Within PET-MAD-S 1.6+D3(BJ) (machine-learned potential), GaAlSc₄N₆ [Pmmm, orthorhombic] ((1,1) superlattice) is found to have a shear modulus (Hill average) of 155.9 GPa and a Young's modulus (Hill average) of 375.5 GPa.
Within PBE, RbLaHfZrO6 [Cm] (1 + 1 superlattice) (remark: doubtful) is found to have an electron effective mass of 0.79 m_e.
Pd₂AsPBr₂ [P2₁, monoclinic] was studied in PW91 (remark: doubtful: it includes the strain energy of another functional's geometry), where its formation energy equals -0.20 eV/atom.
Within PW91, a free-standing 2D crystal of WSeTe (bilayer, parallel stacking, Te above a hollow site) (remark: doubtful) is found to have an electron affinity of 4.31 eV.
Within MS2, a free-standing 2D crystal of C (bilayer, parallel stacking, C above a hollow site) (remark: doubtful) is found to have a work function of 4.07 eV.
SnSr₆GeO₂ [P4/mmm, tetragonal] ((1,1) superlattice) was studied in PBE+D3, where its calculated band gap equals 0.00 eV.
Within MACE-MPA-0 (machine-learned potential), GaInAlP₃ [Pc, monoclinic] ((2,2) superlattice) is found to have a volume of 22.7 Å³/atom.
A free-standing 2D crystal of Sb₂Se₃ (bilayer, 180° twist, Se above subsurface Se) was studied in PBE+D3(BJ), where its binding energy of the two layers equals 0.389 J/m².